According to rev-vdW-DF2, an adlayer of CH2CHCH2 on the Al-terminated (10-11) surface of Ni2Al3 (A = 1.21 nm²) (remark: not checked against measurements; a forced packing, past saturation) has an average formation energy per adsorbate with respect to CH4 and H2 gases, 8.3 adsorbates/nm² of 3.32 eV.

According to optB88-vdW//rev-vdW-DF2, an adlayer of atomic Al on Al/Cu-terminated θ-CuAl2(101) (A = 1.41 nm²) (remark: not checked against measurements) has an E_form per adsorbate (mean, 0.7 nm⁻², μ_Al = bulk Al) of 0.02 eV, an E_form per adsorbate (mean, 2.1 nm⁻², μ_Al = bulk Al) of -0.10 eV, an E_form per adsorbate (mean, 4.3 nm⁻², μ_Al = bulk Al) of -0.12 eV, an E_form per adsorbate (mean, 12.8 nm⁻², μ_Al = bulk Al) of -0.09 eV and an E_form per adsorbate (mean, 14.9 nm⁻², μ_Al = bulk Al) of -0.05 eV.

At the r2SCAN+rVV10//rev-vdW-DF2 level, NH2/Ir(100) (A = 1.19 nm²) (remark: the surface itself rearranges; a forced packing, past saturation) shows an average formation energy per adsorbate with respect to NH3 and H2 gases, 14.3 adsorbates/nm² of -0.03 eV.